Calculated properties

Compound	Case	Method	Remark	Molecular adsorption energy (negative if bound) [eV]
bare (110) face of tungsten	ZrCl4 adsorbed on a full inhibitor layer of butanethiol (bound by BuSH → C4H9* + S* + ½ H2; 2.7 per nm²), less one molecule per cell,, 1.48 nm² surface unit cell	optB88-vdW//r²SCAN+rVV10	not checked against measurements	-2.34
model native oxide of Cu: Cu2O(100), bridging OH coverage 5.6 per nm²	bis(cyclopentadienyl)dimethylhafnium adsorbed, 1.43 nm² surface unit cell	optB88-vdW//r²SCAN+rVV10	not checked against measurements	-0.99
Si(100)-(2×1) with H-Si-Si-H surface dimers (one H per dimer atom)	tricarbonyl(trimethylenemethane)ruthenium adsorbed, 1.18 nm² surface unit cell	ωB97M-V//r²SCAN+rVV10	not checked against measurements	-0.49
bare (0001) face of ruthenium	MoCl5 adsorbed on a full inhibitor layer of pyridine (bound by pyridine → pyridine*; 2.5 per nm²), 1.57 nm² surface unit cell	rev-vdW-DF2//r²SCAN+rVV10	not checked against measurements	-1.60
bare (111) face of platinum	MoO2Br2 adsorbed, 1.07 nm² surface unit cell	RPBE//r²SCAN+rVV10	not checked against measurements; its electronic state is in doubt; the adsorbed molecule has a nearly broken bond	0.15
4H-SiC(0001) slab with every top-layer silicon atom terminated by one hydrogen atom	MoO2Cl2 adsorbed, 0.98 nm² surface unit cell	HSE06-D3(BJ)//r²SCAN+rVV10	not checked against measurements; on the hexagonally stacked one of this polytype's two terraces	-0.49
amorphous HfO2 with 6.7 OH per nm²	H2O adsorbed on a full inhibitor layer of methanesulfonic acid (bound by MeSO3H + OH* → CH3SO3* + H2O; 4.2 per nm²), 1.19 nm² cell	HSE06-D3(BJ)//r²SCAN+rVV10	r2SCAN+rVV10 missed its lab check on layers' densities and losses; one patch of a glass that a learned potential made	-0.85
GaN(0001) with every outermost Ga atom capped, 75% by OH and 25% by H2O	butanethiol adsorbed, 1.05 nm² surface unit cell	HSE06-D3(BJ)//r²SCAN+rVV10	not checked against measurements; the polar slab has an unscreened field; the slab has a lower form	-0.67
m-ZrO2(-111) hydroxylated with 4.5 bridging OH nm⁻²	HfCl4 adsorbed, 1.33 nm² surface unit cell	rev-vdW-DF2//r²SCAN+rVV10	not checked against measurements; includes a rearrangement of the surface	-2.94
W native oxide, modeled as a-WO3 with 4.1 OH/nm²	tetrakis(tert-butoxo)hafnium adsorbed, 1.46 nm² surface unit cell	optB88-vdW//r²SCAN+rVV10	not checked against measurements; one patch of a glass that a learned potential made	-1.77
bare (110) face of molybdenum	GaCl3 adsorbed on a full inhibitor layer of aniline (bound by aniline → C6H6N* + ½ H2; 2.6 per nm²), less one molecule per cell,, 1.54 nm² surface unit cell	rev-vdW-DF2//r²SCAN+rVV10	not checked against measurements	-1.52
clean TiN(100)	tricarbonyl(trimethylenemethane)ruthenium adsorbed on a full inhibitor layer of benzotriazole (bound by benzotriazole → C6H4N3* + ½ H2; 5.0 per nm²), 1.78 nm² surface unit cell	optB88-vdW//r²SCAN+rVV10	not checked against measurements	-0.50
methylated amorphous SiO2 with 2.8 Si-CH3/nm² and 1.4 OH/nm² (model of SiOCH)	GeH4 adsorbed, 1.45 nm² surface unit cell	rev-vdW-DF2//r²SCAN+rVV10	not checked against measurements; one patch of a glass that a learned potential made; the slab may have a lower form	-0.29
native cobalt oxide, modelled as wurtzite CoO(0001) with 5.7 bridging OH/nm²	tricarbonyl(trimethylenemethane)ruthenium adsorbed on a full inhibitor layer of acetic acid (bound by AcOH + OH* → C2H3O2* + H2O; 5.7 per nm²), 1.40 nm² surface unit cell	optB88-vdW//r²SCAN+rVV10	not checked against measurements; this method nearly closes the oxide's gap	-0.56
amorphous Al2O3 film surface with an areal OH density of 7.2/nm²	H2 adsorbed on a full inhibitor layer of pivalic acid (bound by tBuCOOH + OH* → C5H9O2* + H2O; 3.6 per nm²), 1.11 nm² surface unit cell	ωB97M-V//r²SCAN+rVV10	r2SCAN+rVV10 missed its lab check on layers' densities and losses; one patch of a glass that a learned potential made; the slab has a lower form	-0.05
bare Cu(111)	Co(CO)3(NO) adsorbed, 0.88 nm² cell	rev-vdW-DF2//r²SCAN+rVV10	this method missed its lab check on desorption	-0.48